Calculated properties

[r2SCAN+rVV10] V6AlGe [Pm-3, #200]: work of adhesion Wad on MgO(001) (r2SCAN+rVV10) = 1.32 J m⁻², wetting ratio with the (001) surface of MgO calculated using r2SCAN with rVV10 nonlocal correlation = 0.27
[r2SCAN+rVV10 with HSE06 band edges] Sb(0001) deposited on InTaO4(010): n-type barrier height = 2.16 eV